Ca2Pd6Ge3 (space group P31m), Pd_Ge^× center, 33-site supercell, all Δμ = 0 relative to the elemental phases; PET-MAD-S 1.6 (machine-learned potential); E_f 1.24 eV